DFT results

MACE-MPA-0 (machine-learned potential) predicts that HfTaCN (space group P3m1, no. 156) has a V/N of 11.9 A^3/atom. r2SCAN gives NaCuCoTeSe (space group P3m1, no. 156) (lattice fixed to that of NaCuMnTeSe) a magnetization M of 0.55 Bohr magnetons per atom.